Simulation summary

HSE gives Se substituting for Po in Cd2SPo in I-42d (1 in 8) (remark: doubtful: it includes the strain energy of another functional's geometry) a substitutional energy of -0.69 eV.
GGA-PBEsol gives Ti substituting for Cd in Cu2CdSiS4 in Pmn21 (1 in 4) a substitutional energy of -0.10 eV.